crystal, symmetry, system, theory, ΔE vs. the undeformed cell [meV/atom], ⟨σ_∥⟩ (tension positive) [GPa]
InAlN₂, "P3m1, no. 156", "biaxial ε_∥ = -1%, (101̄0) plane", DFT-PBEsol, 2.693, -3.180